Formula	Space group	Theory	GH [GPa]	Modulus of elasticity (Hill average) [GPa]	C11 [GPa]	C12 [GPa]	C13 [GPa]	C33 [GPa]
tetragonal hafnium molybdenum germanide (HfMo5Ge2)	#115	MACE-MPA-0 (machine-learned potential)	98.61	261.5	450.7	173.7	156.3	389.6